Simulation summary

## CH3CH2CH3 adspecies on the Si termination of tetragonal MoSi2(112)
rev-vdW-DF2 results
zero-point energy change on adsorption: 0.01 eV
net Bader charge on the adsorbate: -0.04 e
work function change on adsorption (one adsorbate per 1.24 nm²): -0.06 eV
highest harmonic wavenumber of the adsorbate: 2996 cm-1

## Al(CH2CHCH2)Cl2* dissociation into AlCl2* and CH2CHCH2* on the Al/Ni-terminated NiAl(110) surface
rev-vdW-DF2 results
remark: this method puts whole depositions too far uphill
reaction energy (each species adsorbed separately): 0.15 eV

## oxygen interstitial (O_i) in a-In-Ga-Zn-O with In:Ga:Zn = 10:1:1, local structure when q = 0: peroxide unit, one O bound to Zn/In at 2.00/2.14 Å, the other to In/In at 2.17/2.41 Å, E_C − E_F = 0, energy referred to ½O2
DD-PBE0 results
remark: a learned potential made the glass; not checked against measurements, and a related check on crystals missed; one site in one model
formation energy (charge 0): 0.72 eV
formation energy (charge -2): -1.05 eV

## wurtzite Al0.67Sc0.33N doped with Zn on 12.5% of cation sites and charge-compensated by vacancies on 4.17% of the N sites, zero stress, one Al26Sc16Zn6N46 SQS supercell, coherent switching path through the planar layered-hexagonal structure
DFT (r2SCAN) results
remark: not checked against measurements
switching barrier: 55.9 meV per formula unit
energy of the reversed state relative to the start, with the dopants left in place: 23.6 meV per formula unit

## Co(tmeda)Cl adsorbed on Al/Co-terminated CoAl(110), tmeda: tetramethylethylenediamine
rev-vdW-DF2 results
remark: this method missed its lab check; some starts fell apart, so it may be short-lived
formation energy (against Co(s), CH4(g), NH3(g), HCl(g) and H2(g)): 3.68 eV

## gaseous W(tBu)Cl5, name: (tert-butyl)pentachlorotungsten
ωB97M-V//ωB97X-D3(BJ) results
remark: not checked against measurements
vertical ionization energy: 9.50 eV
adiabatic ionization energy (the cation is rearranged): 6.59 eV
vertical electron affinity: 3.60 eV

## Ru [P63/mmc], in shear on (10-10) along [-12-10], other stresses relaxed
RPBE results
remark: not checked against measurements; in r2SCAN an instability sets in before the peak
engineering shear strain at the peak stress: 17.5 %

## O vacancy in the vicinity of the a-InGa3Zn2O8/a-Al2O3 interface, site in the amorphous InGa3Zn2O8 film, 3.9 Å off interface 2, bonds to 2 gallium and 1 zinc
HISS results
remark: one site in one model; a lower structure may be missing; the same calculation in HSE06 missed its lab check
effective correlation energy U (charge +1): -1.40 eV